| Formula | Space group | System | Functional | Remark | Substitution energy [eV] |
|---|---|---|---|---|---|
| Zr3Nb2MoN6 | P3m1, #156 | Ti on the Nb site (site 2 of 2), substituted fraction x = 1/8 | PET-OMat-S (machine-learned potential) | - | -1.10 |
| Pt3Ag | I4/mmm, #139 | Zn on the Ag site, substituted fraction x = 1/8 | PET-MAD-S 1.6 (machine-learned potential) | - | -1.39 |
| In2SnS | I-42d, #122 | Sb on the Sn site, substituted fraction x = 1/8 | DFT (PBEsol) | - | 0.09 |
| YbCd | Pm-3m, #221 | Sn on the Cd site, substituted fraction x = 1/16 | DFT (PBEsol) | - | -0.88 |
| ordered In0.25Ga0.75P0.5Sb0.5 | P-4m2, #115 | Ge on the Ga site (next to 4 Sb), substituted fraction x = 1/12 | r2SCAN+SOC | - | 1.25 |
| Pt2AgSe4 | P2/m, #10 | Cl on the Se site (next to 1 Ag and 3 Pt), substituted fraction x = 1/16 | mBEEF | doubtful: it includes the strain energy of another functional's geometry | 0.76 |
| δ-Al3Ni2 | P-3m1 | Pt substituting for Al (6-fold site), 1 in 18 | DFT (PBEsol) | - | 1.23 |
| chromium pentafluoride | C2/c, #15 | Cl on the F site (site 2 of 3), substituted fraction x = 1/30 | DFT-LDA | doubtful: it includes the strain energy of another functional's geometry | 1.96 |
| Ta2Ru3Co3 | P-4m2, #115 | Nb on the Ta site (next to 8 Co and 4 Ru), substituted fraction x = 1/8 | PET-OMat-S (machine-learned potential) | - | 0.33 |
| ordered W0.5Mo0.5SSe | - | As on the S site (next to 2 Mo and 1 W) in a sheet, substituted fraction x = 1/12 | DFT (r2SCAN) | - | 2.21 |
| Ti2Pd3In | P-3m1 | Ni substituting for Pd (next to 1 In, 6 Pd and 7 Ti), 1 in 18 | DFT (PBEsol) | - | 0.33 |
| CdI2-type tin diselenide | - | Si on the Se site, substituted fraction x = 1/18 | hybrid DFT (HSE06) | doubtful: it includes the strain energy of another functional's geometry | 2.75 |
| Hf2Ni12P7 | P-6, #174 | Ta on the Hf site (15-fold site), substituted fraction x = 1/4 | r2SCAN-L | doubtful: it includes the strain energy of another functional's geometry | 1.58 |
| NiAu3 | P4/mmm, #123 | Ag on the Au site (next to 12 Au), substituted fraction x = 1/24 | DFT (PBEsol) | - | -0.16 |
| Pd6CuSn2 | P42/mnm, #136 | In on the Pd site (13-fold site), substituted fraction x = 1/24 | MACE-MPA-0 (machine-learned potential) | - | 0.73 |
| ordered Mg0.25Hg0.5Zn0.25S | R3m, #160 | Au on the Zn site, substituted fraction x = 1/4 | r2SCAN+rVV10 | - | 2.76 |
| Zr3AlC2 MAX phase | P63/mmc, #194 | P on the C site, substituted fraction x = 1/12 | MACE-MPA-0 (machine-learned potential) | - | 0.02 |
| CaAg2In5 | Immm, #71 | Li on the Ag site, substituted fraction x = 1/6 | DFT-LDA | doubtful: it includes the strain energy of another functional's geometry | -0.34 |
| FePt5 | P-62m, #189 | Mn on the Fe site, substituted fraction x = 1/6 | PET-OMat-S (machine-learned potential) | - | -0.48 |
| Ru7B3 | P63mc | Cd substituting for Ru (site 1 of 3), 1 in 28 | DFT (r2SCAN) | - | 1.52 |
| Pt2B | P63/mmc, #194 | Mg on the Pt site, substituted fraction x = 1/16 | LAK | doubtful: it includes the strain energy of another functional's geometry | -1.59 |
| Mg6ZnAl | P-6m2, #187 | Hg on the Al site, substituted fraction x = 1/6 | PET-OMat-S (machine-learned potential) | - | -0.63 |
| MgMo3S4 | P-1, #2 | Ca on the Mg site, substituted fraction x = 1/4 | DFT-LDA | doubtful: it includes the strain energy of another functional's geometry | -1.47 |
| Sn5Te6 | C2/m, #12 | I on the Te site (site 1 of 2), substituted fraction x = 1/18 | hybrid DFT (HSE06) | - | -0.59 |
| InAl3P4 | R3m | Ti substituting for In, 1 in 4 | hybrid DFT (HSE06) | doubtful: it includes the strain energy of another functional's geometry | -0.19 |
| Na2In2GeSe6 | Cc, #9 | Al on the Ge site, substituted fraction x = 1/4 | DFT (PBEsol) | - | -0.45 |
| NbSnPtS6 | P3m1 | Ta substituting for Pt, 1 in 4 | rVV10 | - | -1.19 |
| Hf3S2Te4 | P3m1, #156 | As on the Te site (site 1 of 4), substituted fraction x = 1/16 | HSE06+D3(BJ) | - | 0.93 |
| pyrite-type Ir3Te8 | R-3, #148 | I on the Te site (4-fold site), substituted fraction x = 1/32 | r2SCAN+SOC | doubtful: it includes the strain energy of another functional's geometry | 0.85 |
| Ca4Al3Si | Pmm2, #25 | Zn on the Si site, substituted fraction x = 1/4 | hybrid DFT (HSE06) | - | 0.76 |
| rock-salt SnSe | Fm-3m | B substituting for Sn, 1 in 16 | r2SCAN+SOC | doubtful | 1.84 |
| CZTS | I-4, #82 | Au on the Sn site, substituted fraction x = 1/4 | rev-vdW-DF2 | doubtful: it includes the strain energy of another functional's geometry | 1.62 |